{"compound": "Nb8As3P5", "space_group": "No. 25", "method": "DFT-LDA", "average DOS within approximately ±0.4 eV of the Fermi level [states/eV per atom]": 0.302}
{"compound": "Sr2CuO2Cl2", "space_group": "No. 139", "system": "neutral v_O, 35 atoms per supercell", "method": "HISS", "average DOS within approximately ±0.4 eV of the Fermi level [states/eV per atom]": 0.068}